[r²SCAN+rVV10] initially bare Ta(110), after adsorbing 9.8 O per nm², 0.92 nm² cell (remark: from a provisional projection): mean ICOHP of the intact back bonds to Ta before the modification (surface Ta bonded to 2 O of the added atoms) = -2.38 eV, mean ICOHP of the intact back bonds to Ta after the modification (surface Ta bonded to 2 O of the added atoms) = -1.88 eV